With r2SCAN+rVV10, we obtain for tin-119 Mössbauer spectra of Sn₂PdCl₆ (No. 14) an isomer shift against CaSnO3 or SnO2 (Sn) of 4.09 mm/s, a quadrupole splitting (Sn) of 0.74 mm/s, a field gradient Vzz (Sn) of -8.88 ×10²¹ V/m² and a field gradient's asymmetry (Sn) of 0.15.

With GW (G₀W₀@r2SCAN), we obtain for Cs2NbF6 (P-3m1) a theoretical least direct gap of 4.29 eV, a theoretical band gap with spin-orbit coupling of 4.19 eV, a quasiparticle weight at valence top of 0.81 and a quasiparticle weight at conduction bottom of 0.80.

With r²SCAN, we obtain for Al₂Pd₅Ge (No. 55) a field gradient Vzz (Al) of 1.70 ×10²¹ V/m², a field gradient's asymmetry (Al) of 0.05, a quadrupole coupling size (Al) of 6.01 MHz, a highest NQR line (Al) of 1.80 MHz, a field gradient Vzz (Ge) of 6.47 ×10²¹ V/m² and a field gradient's asymmetry (Ge) of 0.47.

With r2SCAN + SOC, we obtain for MnZn₂N₃ (No. 36) a magnetic anisotropy constant of 0.16 MJ/m³ and a magnetic anisotropy energy of 0.067 meV per magnetic atom.

With r²SCAN, we obtain for Hf4Se (I-42d) a sunlight absorbed by an opaque piece of 45 %, a daylight through a 10 nm film of 20 %, a width of hyperbolic range of 0.00 eV and a mean interband ε2 from 800 to 2500 nm of 37.

Calculations on ZnAgBa₂ (No. 123) with r²SCAN yield a width of hyperbolic range of 0.00 eV and a mean interband ε2 from 800 to 2500 nm of 16.

With r2SCAN+rVV10 shifted to the HSE06 gap, we obtain for C₈H₁₄K₂O₁₂ (No. 14) an onset of direct absorption at 1 per μm of 6.34 eV, a theoretical onset above band gap of 0.19 eV, an onset of direct absorption at 10 per μm of 7.02 eV, a direct absorption at 589 nm of 0.00 per μm and an efficiency of an ideal solar cell 0.5 μm thick by direct absorption of 0.0 %.

With r2SCAN+rVV10, we obtain for Bi₃In₂Cs₃ (No. 63) a field gradient Vzz (In) of 3.12 ×10²¹ V/m², a field gradient's asymmetry (In) of 0.43, a quadrupole coupling size (In) of 58.2 MHz and a highest NQR line (In) of 9.55 MHz.

With r2SCAN+rVV10, we obtain for LiGe₃SbTe₅ (No. 160) a mean Bader charge (Li) of 0.89 e, a mean Bader charge (Ge) of 0.43 e, a mean Bader charge (Sb) of 0.65 e and a mean Bader charge (Te) of -0.57 e.

Calculations on CaMg4Ga2 (Cmmm) with r²SCAN (remark: metallic, and in good metals electrons carry most of the heat) yield a bulk over shear modulus of 1.64, a longitudinal sound speed of 5.27 km/s, a transverse sound speed of 3.06 km/s, a mean sound speed of 3.39 km/s, a Debye temperature of 357 K and a minimum lattice thermal conductivity of 0.79 W/(m K).

Calculations on AuHf₃ (No. 223) with r²SCAN yield an interband ε2 (0.5 eV) of 53, an interband ε2 (0.75 eV) of 35, an interband ε2 (1 eV) of 40, an interband ε2 (1.25 eV) of 40, an interband ε2 (1.5 eV) of 37 and an interband ε2 (2 eV) of 35.

Calculations on RuLa₂ (No. 136) with r²SCAN yield a unscreened plasma energy of free electrons of 2.04 eV, a lowest plasmon of 10.32 eV, a plasmonic quality −ε1/ε2 at 633 nm of 0.00, a sunlight absorbed by an opaque piece of 43 %, a daylight through a 10 nm film of 23 % and a width of hyperbolic range of 0.00 eV.